First-principles data

| Compound | Space group | System | Method | Result |
|---|---|---|---|---|
| Hf2VNbSi4 | Pmmm, #47 | - | r²SCAN | density of states within about 0.2 eV of the Fermi level 0.483 states/eV per atom |
| NbMoS4 | P-6m2, #187 | -1.5% uniaxial deformation along [11-20] | PBE+D2 | density of states within about 0.2 eV of the Fermi level 0.423 states/eV per atom |
| Ga4AlN2Sb3 | R3m, #160 | - | r²SCAN | density of states within about 0.2 eV of the Fermi level 0.263 states/eV per atom |
| ZrRuC | P-62m, #189 | +2.4% equibiaxial strain in (11-20) | PBE | density of states within about 0.2 eV of the Fermi level 0.479 states/eV per atom; mean in-plane stress, positive in tension 9.978 GPa |
| Sr2ZrRuO6 | C2/m, #12 | ε = +3% along [100], all other strain components zero | PBEsol | density of states within about 0.2 eV of the Fermi level 0.283 states/eV per atom; spin polarisation near the Fermi level -95.74 %; largest spin moment on one atom 1.345 μB |
| MnCoPdNi | Pmmm, #47 | - | LDA | density of states within about 0.2 eV of the Fermi level 1.402 states/eV per atom; mean Fermi velocity 2.222 10⁵ m/s; spin polarisation near the Fermi level -15.47 %; largest spin moment on one atom 3.122 μB |
| WGeSi | I4mm | -1% biaxial strain in the (001) plane | TPSS | density of states within about 0.2 eV of the Fermi level 0.150 states/eV per atom |
| Hf3ZrCN3 | R3m, #160 | +0.5% uniaxial deformation along [0001] | PBEsol | density of states within about 0.2 eV of the Fermi level 0.291 states/eV per atom |